## Mg₁₂RuIn₆ (R3̄)
DFT-r2SCAN results
reflectance at a wavelength of 450 nm: 76 %
reflectance at a wavelength of 550 nm: 74 %
reflectance at a wavelength of 633 nm: 74 %
reflectance at a wavelength of 650 nm: 73 %

## Cs₃Ag₂CaBr₉ (P3̄m1)
r2SCAN+rVV10 results
reflectance at a wavelength of 450 nm: 4 %
reflectance at a wavelength of 550 nm: 5 %
reflectance at a wavelength of 633 nm: 23 %
reflectance at a wavelength of 650 nm: 22 %